Simulation summary

Calculations on Ni3Sn-type LaAl3 (P63/mmc) with DFT-r2SCAN yield a shear elastic modulus of 42 GPa and an E-modulus of 103 GPa.